First-principles data

Task: estimate the r²SCANh result for L12 Pt3Pb (Pm-3m).
Answer: density 19.38 g/cm³

Q: What does r²SCAN+rVV10 give for orthorhombic O2Se (P2_12_12_1)?
A: The computed band gap is 3.4 eV.

Task: estimate the r²SCAN, from the optical spectrum result for orthorhombic CaMg4Pd (Cmcm).
Answer: plasma energy of the free electrons 5.27 eV

Task: estimate the HSE06, on the structure from r²SCAN result for rhombohedral As2HfK2O6 (R-3m).
Answer: electronic permittivity in HSE06 3.27